Computed values

Q: What does PBEsol give for LiSbF₄ (P2₁)?
A: The largest e33 over all crystal orientations is 1.07 C m⁻², the max. k_t² is 28.8 %, the maximum thickness-shear mode (TSM) coupling k² is 17.6 %, the maximum e31,f is 0.51 C m⁻² and the (e31,f²/ε)_max is 3.1 GPa.

Task: estimate the PBEsol result for Li2HgBr4 (P-42m).
Answer: largest e33 over all crystal orientations 0.26 C m⁻², largest d33 over all crystal orientations 16.7 pC/N, g33,max 236.2 mV m/N, maximum shear piezoelectric coefficient 44.0 pC/N, dh 0.0 pC/N and max. k_t² 4.1 %

Q: What does PBEsol give for MgAlSiN3 (P21)?
A: The largest e33 over all crystal orientations is 1.86 C m⁻², the largest d33 over all crystal orientations is 8.5 pC/N, the g33,max is 73.9 mV m/N, the maximum shear piezoelectric coefficient is 10.0 pC/N, the dh is 1.7 pC/N and the max. k_t² is 10.7 %.

Task: estimate the r2SCAN result for LiBaBr₃ (Ama2).
Answer: largest e33 over all crystal orientations 0.54 C m⁻², largest d33 over all crystal orientations 25.2 pC/N, g33,max 282.1 mV m/N, maximum shear piezoelectric coefficient 26.1 pC/N, dh 22.4 pC/N and max. k_t² 13.4 %

Task: estimate the PBEsol result for SnPO₃F (P1).
Answer: largest e33 over all crystal orientations 0.98 C m⁻², dh 43.7 pC/N, max. k_t² 36.5 %, maximum e31,f 0.39 C m⁻² and (e31,f²/ε)_max 1.9 GPa